clean Ru(0001), AlCl3 adsorbed on a full inhibitor layer of (dimethylamino)trimethylsilane (bound by SiMe3(NMe2) → SiC5H14N* + ½ H2; 1.9 per nm²), 1.57 nm² cell; transition-state theory on r2SCAN+rVV10 (remark: not checked against measurements; the inhibitors move aside, over an unknown barrier; with estimated vibrations); Arrhenius desorption activation energy of the intact molecule at 250 °C: 1.35 eV; log10 of the frequency factor for molecular desorption in s⁻¹ at 250 °C: 16.5; decadic logarithm of the molecular desorption rate constant in s⁻¹ at 150 °C: 0.4; decadic logarithm of the molecular desorption rate constant in s⁻¹ at 250 °C: 3.5; decadic logarithm of the molecular desorption rate constant in s⁻¹ at 350 °C: 5.6